Relaxed structures from a DFT study of CO adsorbed on β-Si3N4(0001) with 6.0 Si-H and 6.0 NH per nm²

They can include metastable forms and reference structures, such as a clean host or a free molecule. Learned potentials proposed many of the starting structures, and made any amorphous part.

A slab (CH36N60OSi45), relaxed in r2SCAN+rVV10 with the first 60 atoms held:
143
Lattice="13.1581 0 0 -6.5791 11.3953 0 0 0 25" pbc="T T F"
H 10.907 0.976 5
H 6.859 1.361 5
H 1.971 1.461 5
H 4.328 4.775 5
H 0.28 5.159 5
H 8.55 5.26 5
H -2.251 8.573 5
H 6.859 8.957 5
H 1.971 9.058 5
H 4.546 1.866 5.36
H -0.657 2.727 5.36
H 9.268 3.005 5.359
H -2.033 5.664 5.36
H 5.922 6.525 5.36
H 2.689 6.803 5.359
H 4.546 9.463 5.36
H -0.657 10.323 5.36
H -3.89 10.602 5.359
N 8.772 0 6.197
Si 10.487 0.212 6.197
Si 7.731 1.379 6.197
Si 1.52 2.207 6.197
N -0.203 2.392 6.197
N 4.609 2.426 6.197
N 8.752 2.779 6.197
N 2.193 3.798 6.197
Si 3.908 4.011 6.197
Si 1.152 5.177 6.197
Si 8.099 6.006 6.197
N -1.97 6.225 6.197
N 6.376 6.191 6.197
N 2.173 6.577 6.197
N -4.386 7.597 6.197
Si -2.672 7.809 6.197
Si 7.731 8.975 6.197
Si 1.52 9.804 6.197
N -0.203 9.989 6.197
N 4.609 10.023 6.197
N -4.406 10.375 6.197
N 4.386 0 7.649
N 10.985 1.02 7.649
N 1.97 1.372 7.649
N 6.782 1.406 7.649
Si 5.059 1.591 7.649
Si -1.152 2.42 7.649
Si 9.251 3.586 7.649
N -2.193 3.799 7.649
N 4.406 4.818 7.649
N 0.203 5.205 7.649
N 8.549 5.171 7.649
Si -1.52 5.389 7.649
Si 5.427 6.218 7.649
Si 2.672 7.384 7.649
N 4.386 7.597 7.649
N -2.173 8.617 7.649
N 1.97 8.969 7.649
N 6.782 9.003 7.649
Si 5.059 9.188 7.649
Si -1.152 10.017 7.649
Si -3.908 11.183 7.649
N 8.772 0 9.111
Si 10.488 0.202 9.094
Si 7.739 1.385 9.093
Si 1.509 2.212 9.094
N -0.219 2.393 9.104
N 4.616 2.413 9.104
N 8.76 2.791 9.104
N 2.193 3.799 9.111
Si 3.909 4 9.094
Si 1.16 5.184 9.094
Si 8.089 6.011 9.093
N -1.963 6.212 9.104
N 6.361 6.191 9.104
N 2.182 6.589 9.104
N -4.386 7.598 9.111
Si -2.67 7.799 9.094
Si 7.739 8.983 9.094
Si 1.51 9.808 9.094
N -0.218 9.99 9.104
N 4.616 10.01 9.104
N -4.398 10.389 9.104
N 10.962 1.022 10.534
N 1.983 1.391 10.533
N 6.791 1.384 10.531
N 4.384 4.82 10.533
N 0.212 5.185 10.533
N 8.563 5.19 10.531
N -2.195 8.62 10.533
N 1.984 8.987 10.533
N 6.792 8.983 10.534
Si 5.077 1.591 10.569
Si -1.162 2.406 10.569
Si 9.241 3.601 10.57
Si -1.503 5.389 10.568
Si 5.419 6.202 10.569
Si 2.664 7.399 10.568
Si 5.076 9.187 10.569
Si -1.161 10.003 10.568
Si -3.916 11.199 10.568
N 4.386 0.001 10.684
N -2.194 3.799 10.684
N 4.387 7.596 10.684
Si 10.476 0.255 12.008
Si 7.7 1.345 12.004
Si 1.56 2.197 12.007
N -0.145 2.363 11.953
N 4.609 2.495 11.955
N 8.689 2.746 11.954
Si 3.896 4.054 12.007
Si 1.121 5.146 12.007
Si 8.143 5.999 12.002
N 6.436 6.156 11.954
N -1.975 6.291 11.952
N 2.118 6.54 11.952
Si -2.682 7.852 12.007
Si 7.7 8.947 12.007
Si 1.562 9.793 12.006
N -0.143 9.959 11.952
N 4.605 10.089 11.952
N -4.462 10.341 11.953
N 8.773 0 12.157
N 2.193 3.798 12.157
N -4.386 7.6 12.157
H 4.548 1.936 12.796
H -0.602 2.678 12.798
H 9.179 2.984 12.807
H -2.02 5.737 12.797
H 5.98 6.479 12.798
H 2.622 6.776 12.797
H 4.559 9.535 12.798
H -0.6 10.277 12.797
H -3.958 10.577 12.798
H 10.946 1.04 13.171
H 2.007 1.397 13.17
H 6.778 1.35 13.162
H 4.362 4.845 13.167
H 0.206 5.16 13.17
H 8.6 5.2 13.162
H -2.213 8.638 13.17
H 2.008 8.994 13.169
H 6.785 8.959 13.17
C 7.504 3.493 14.966
O 6.469 3.926 15.074

A slab (CH36N60OSi45), relaxed in r2SCAN+rVV10 with the first 60 atoms held:
143
Lattice="13.1581 0 0 -6.5791 11.3953 0 0 0 25" pbc="T T F"
H 10.907 0.976 5
H 6.859 1.361 5
H 1.971 1.461 5
H 4.328 4.775 5
H 0.28 5.159 5
H 8.55 5.26 5
H -2.251 8.573 5
H 6.859 8.957 5
H 1.971 9.058 5
H 4.546 1.866 5.36
H -0.657 2.727 5.36
H 9.268 3.005 5.359
H -2.033 5.664 5.36
H 5.922 6.525 5.36
H 2.689 6.803 5.359
H 4.546 9.463 5.36
H -0.657 10.323 5.36
H -3.89 10.602 5.359
N 8.772 0 6.197
Si 10.487 0.212 6.197
Si 7.731 1.379 6.197
Si 1.52 2.207 6.197
N -0.203 2.392 6.197
N 4.609 2.426 6.197
N 8.752 2.779 6.197
N 2.193 3.798 6.197
Si 3.908 4.011 6.197
Si 1.152 5.177 6.197
Si 8.099 6.006 6.197
N -1.97 6.225 6.197
N 6.376 6.191 6.197
N 2.173 6.577 6.197
N -4.386 7.597 6.197
Si -2.672 7.809 6.197
Si 7.731 8.975 6.197
Si 1.52 9.804 6.197
N -0.203 9.989 6.197
N 4.609 10.023 6.197
N -4.406 10.375 6.197
N 4.386 0 7.649
N 10.985 1.02 7.649
N 1.97 1.372 7.649
N 6.782 1.406 7.649
Si 5.059 1.591 7.649
Si -1.152 2.42 7.649
Si 9.251 3.586 7.649
N -2.193 3.799 7.649
N 4.406 4.818 7.649
N 0.203 5.205 7.649
N 8.549 5.171 7.649
Si -1.52 5.389 7.649
Si 5.427 6.218 7.649
Si 2.672 7.384 7.649
N 4.386 7.597 7.649
N -2.173 8.617 7.649
N 1.97 8.969 7.649
N 6.782 9.003 7.649
Si 5.059 9.188 7.649
Si -1.152 10.017 7.649
Si -3.908 11.183 7.649
N 8.772 0 9.111
Si 10.488 0.202 9.094
Si 7.739 1.386 9.094
Si 1.509 2.211 9.094
N -0.218 2.393 9.104
N 4.616 2.413 9.104
N 8.761 2.791 9.104
N 2.193 3.798 9.111
Si 3.909 3.999 9.094
Si 1.16 5.184 9.094
Si 8.088 6.01 9.094
N -1.963 6.212 9.104
N 6.36 6.191 9.104
N 2.181 6.589 9.104
N -4.387 7.597 9.111
Si -2.67 7.798 9.093
Si 7.739 8.983 9.094
Si 1.509 9.809 9.093
N -0.218 9.989 9.104
N 4.616 10.01 9.104
N -4.398 10.388 9.104
N 10.963 1.023 10.533
N 1.983 1.39 10.533
N 6.792 1.386 10.534
N 4.383 4.82 10.533
N 0.213 5.185 10.532
N 8.561 5.189 10.533
N -2.196 8.619 10.531
N 1.984 8.987 10.531
N 6.791 8.983 10.533
Si 5.077 1.59 10.569
Si -1.161 2.406 10.569
Si 9.243 3.602 10.568
Si -1.502 5.391 10.569
Si 5.417 6.203 10.568
Si 2.662 7.399 10.569
Si 5.075 9.187 10.568
Si -1.16 10.001 10.57
Si -3.915 11.197 10.569
N 4.387 -0.001 10.684
N -2.193 3.8 10.684
N 4.385 7.596 10.684
Si 10.475 0.255 12.007
Si 7.7 1.35 12.008
Si 1.562 2.196 12.007
N -0.144 2.363 11.952
N 4.606 2.491 11.953
N 8.698 2.743 11.953
Si 3.896 4.051 12.007
Si 1.12 5.144 12.007
Si 8.138 5.994 12.007
N 6.433 6.16 11.953
N -1.97 6.295 11.955
N 2.113 6.543 11.955
Si -2.688 7.852 12.003
Si 7.699 8.945 12.007
Si 1.564 9.796 12.003
N -0.143 9.952 11.955
N 4.604 10.09 11.952
N -4.46 10.338 11.952
N 8.772 0.002 12.157
N 2.194 3.798 12.157
N 8.769 7.596 12.156
H 4.56 1.937 12.798
H -0.599 2.686 12.796
H 9.202 2.979 12.797
H -2.021 5.74 12.799
H 5.976 6.478 12.798
H 2.628 6.768 12.796
H 4.554 9.535 12.796
H -0.592 10.275 12.803
H -3.954 10.572 12.796
H 10.945 1.041 13.17
H 2.008 1.396 13.17
H 6.785 1.363 13.17
H 4.365 4.839 13.17
H 0.201 5.149 13.165
H 8.585 5.195 13.17
H -2.226 8.647 13.162
H 2.025 8.994 13.16
H 6.784 8.959 13.17
C -0.159 8.567 14.963
O -0.022 7.454 15.073

A slab (CH36N60OSi45), relaxed in r2SCAN+rVV10 with the first 60 atoms held:
143
Lattice="13.1581 0 0 -6.5791 11.3953 0 0 0 25" pbc="T T F"
H 10.907 0.976 5
H 6.859 1.361 5
H 1.971 1.461 5
H 4.328 4.775 5
H 0.28 5.159 5
H 8.55 5.26 5
H -2.251 8.573 5
H 6.859 8.957 5
H 1.971 9.058 5
H 4.546 1.866 5.36
H -0.657 2.727 5.36
H 9.268 3.005 5.359
H -2.033 5.664 5.36
H 5.922 6.525 5.36
H 2.689 6.803 5.359
H 4.546 9.463 5.36
H -0.657 10.323 5.36
H -3.89 10.602 5.359
N 8.772 0 6.197
Si 10.487 0.212 6.197
Si 7.731 1.379 6.197
Si 1.52 2.207 6.197
N -0.203 2.392 6.197
N 4.609 2.426 6.197
N 8.752 2.779 6.197
N 2.193 3.798 6.197
Si 3.908 4.011 6.197
Si 1.152 5.177 6.197
Si 8.099 6.006 6.197
N -1.97 6.225 6.197
N 6.376 6.191 6.197
N 2.173 6.577 6.197
N -4.386 7.597 6.197
Si -2.672 7.809 6.197
Si 7.731 8.975 6.197
Si 1.52 9.804 6.197
N -0.203 9.989 6.197
N 4.609 10.023 6.197
N -4.406 10.375 6.197
N 4.386 0 7.649
N 10.985 1.02 7.649
N 1.97 1.372 7.649
N 6.782 1.406 7.649
Si 5.059 1.591 7.649
Si -1.152 2.42 7.649
Si 9.251 3.586 7.649
N -2.193 3.799 7.649
N 4.406 4.818 7.649
N 0.203 5.205 7.649
N 8.549 5.171 7.649
Si -1.52 5.389 7.649
Si 5.427 6.218 7.649
Si 2.672 7.384 7.649
N 4.386 7.597 7.649
N -2.173 8.617 7.649
N 1.97 8.969 7.649
N 6.782 9.003 7.649
Si 5.059 9.188 7.649
Si -1.152 10.017 7.649
Si -3.908 11.183 7.649
N 8.772 0 9.111
Si 10.488 0.202 9.094
Si 7.739 1.386 9.094
Si 1.509 2.212 9.093
N -0.218 2.393 9.104
N 4.616 2.413 9.104
N 8.761 2.791 9.103
N 2.193 3.799 9.111
Si 3.909 4 9.094
Si 1.16 5.184 9.094
Si 8.089 6.01 9.094
N -1.963 6.211 9.104
N 6.361 6.191 9.104
N 2.181 6.59 9.104
N -4.386 7.597 9.111
Si -2.67 7.798 9.094
Si 7.74 8.982 9.093
Si 1.509 9.809 9.094
N -0.219 9.99 9.104
N 4.616 10.01 9.104
N -4.399 10.388 9.104
N 10.963 1.021 10.532
N 1.984 1.391 10.531
N 6.791 1.387 10.533
N 4.384 4.821 10.533
N 0.213 5.185 10.534
N 8.562 5.188 10.533
N -2.196 8.619 10.534
N 1.982 8.988 10.533
N 6.791 8.982 10.53
Si 5.075 1.59 10.569
Si -1.16 2.404 10.569
Si 9.243 3.6 10.568
Si -1.503 5.388 10.569
Si 5.418 6.205 10.568
Si 2.663 7.401 10.568
Si 5.077 9.189 10.569
Si -1.162 10.002 10.569
Si -3.918 11.198 10.57
N 4.384 -0.001 10.684
N -2.192 3.797 10.684
N 4.386 7.598 10.685
Si 10.474 0.256 12.007
Si 7.7 1.347 12.007
Si 1.565 2.2 12.003
N -0.143 2.357 11.955
N 4.604 2.492 11.952
N 8.697 2.741 11.952
Si 3.897 4.054 12.007
Si 1.121 5.149 12.007
Si 8.141 5.994 12.007
N 6.435 6.161 11.952
N -1.974 6.29 11.953
N 2.117 6.543 11.953
Si -2.682 7.85 12.008
Si 7.701 8.941 12.003
Si 1.56 9.793 12.007
N -0.146 9.959 11.953
N 4.61 10.092 11.956
N -4.469 10.342 11.955
N 8.771 -0.001 12.157
N 2.193 3.802 12.156
N -4.385 7.596 12.156
H 4.554 1.938 12.797
H -0.599 2.675 12.8
H 9.206 2.972 12.795
H -2.021 5.735 12.797
H 5.979 6.479 12.797
H 2.621 6.779 12.798
H 4.539 9.531 12.794
H -0.603 10.275 12.798
H -3.97 10.572 12.805
H 10.937 1.051 13.165
H 2.021 1.402 13.162
H 6.784 1.361 13.17
H 4.366 4.839 13.17
H 0.206 5.161 13.171
H 8.587 5.194 13.17
H -2.213 8.636 13.171
H 6.776 8.943 13.159
H 2.007 8.993 13.17
C -5.682 11.037 14.944
O 13.02 0.072 15.054

A slab (CH36N60OSi45), relaxed in r2SCAN+rVV10 with the first 60 atoms held:
143
Lattice="13.1581 0 0 -6.5791 11.3953 0 0 0 25" pbc="T T F"
H 10.907 0.976 5
H 6.859 1.361 5
H 1.971 1.461 5
H 4.328 4.775 5
H 0.28 5.159 5
H 8.55 5.26 5
H -2.251 8.573 5
H 6.859 8.957 5
H 1.971 9.058 5
H 4.546 1.866 5.36
H -0.657 2.727 5.36
H 9.268 3.005 5.359
H -2.033 5.664 5.36
H 5.922 6.525 5.36
H 2.689 6.803 5.359
H 4.546 9.463 5.36
H -0.657 10.323 5.36
H -3.89 10.602 5.359
N 8.772 0 6.197
Si 10.487 0.212 6.197
Si 7.731 1.379 6.197
Si 1.52 2.207 6.197
N -0.203 2.392 6.197
N 4.609 2.426 6.197
N 8.752 2.779 6.197
N 2.193 3.798 6.197
Si 3.908 4.011 6.197
Si 1.152 5.177 6.197
Si 8.099 6.006 6.197
N -1.97 6.225 6.197
N 6.376 6.191 6.197
N 2.173 6.577 6.197
N -4.386 7.597 6.197
Si -2.672 7.809 6.197
Si 7.731 8.975 6.197
Si 1.52 9.804 6.197
N -0.203 9.989 6.197
N 4.609 10.023 6.197
N -4.406 10.375 6.197
N 4.386 0 7.649
N 10.985 1.02 7.649
N 1.97 1.372 7.649
N 6.782 1.406 7.649
Si 5.059 1.591 7.649
Si -1.152 2.42 7.649
Si 9.251 3.586 7.649
N -2.193 3.799 7.649
N 4.406 4.818 7.649
N 0.203 5.205 7.649
N 8.549 5.171 7.649
Si -1.52 5.389 7.649
Si 5.427 6.218 7.649
Si 2.672 7.384 7.649
N 4.386 7.597 7.649
N -2.173 8.617 7.649
N 1.97 8.969 7.649
N 6.782 9.003 7.649
Si 5.059 9.188 7.649
Si -1.152 10.017 7.649
Si -3.908 11.183 7.649
N 8.772 0 9.111
Si 10.488 0.202 9.094
Si 7.739 1.386 9.094
Si 1.51 2.211 9.094
N -0.218 2.393 9.104
N 4.616 2.413 9.104
N 8.76 2.791 9.103
N 2.193 3.799 9.111
Si 3.909 4 9.094
Si 1.16 5.184 9.094
Si 8.088 6.01 9.094
N -1.963 6.212 9.104
N 6.361 6.19 9.103
N 2.181 6.589 9.104
N -4.386 7.597 9.111
Si -2.67 7.798 9.094
Si 7.739 8.982 9.094
Si 1.509 9.808 9.094
N -0.219 9.99 9.104
N 4.616 10.01 9.104
N -4.398 10.388 9.104
N 10.963 1.022 10.533
N 1.984 1.391 10.533
N 6.792 1.386 10.533
N 4.383 4.821 10.533
N 0.213 5.186 10.533
N 8.561 5.189 10.533
N -2.195 8.619 10.533
N 1.982 8.987 10.533
N 6.79 8.979 10.532
Si 5.077 1.59 10.569
Si -1.161 2.405 10.568
Si 9.243 3.602 10.568
Si -1.503 5.389 10.568
Si 5.418 6.204 10.568
Si 2.663 7.399 10.568
Si 5.077 9.187 10.568
Si -1.161 10.002 10.569
Si -3.917 11.197 10.571
N 4.386 0 10.687
N -2.193 3.799 10.683
N 4.385 7.596 10.683
Si 10.476 0.254 12.007
Si 7.702 1.348 12.006
Si 1.562 2.198 12.006
N -0.144 2.364 11.952
N 4.608 2.495 11.952
N 8.698 2.742 11.952
Si 3.896 4.054 12.007
Si 1.121 5.147 12.007
Si 8.14 5.995 12.007
N 6.434 6.16 11.952
N -1.975 6.291 11.952
N 2.118 6.541 11.953
Si -2.684 7.851 12.007
Si 7.7 8.946 12.006
Si 1.563 9.794 12.007
N -0.143 9.96 11.952
N 4.605 10.088 11.951
N -4.465 10.339 11.951
N 8.773 0 12.158
N 2.193 3.8 12.158
N -4.387 7.597 12.158
H 4.583 1.948 12.803
H -0.6 2.683 12.796
H 9.203 2.977 12.796
H -2.027 5.735 12.795
H 5.979 6.486 12.795
H 2.624 6.776 12.796
H 4.561 9.535 12.797
H -0.594 10.292 12.794
H -3.984 10.584 12.808
H 10.947 1.039 13.17
H 2.007 1.398 13.169
H 6.786 1.363 13.168
H 4.367 4.838 13.171
H 0.205 5.16 13.17
H 8.586 5.195 13.169
H -2.21 8.635 13.169
H 2.009 8.993 13.17
H 6.782 8.957 13.168
C -2.628 11.148 14.707
O 4.876 0.222 15.145
